At the r2SCAN+rVV10 level, a single cobalt adatom on Cu(100) whose surface layer is a quarter Cr (remark: this method missed its lab check on metal adatoms; the added element's arrangement is assumed) shows an E_ads (vs. isolated atom, negative = bound) of -3.487 eV.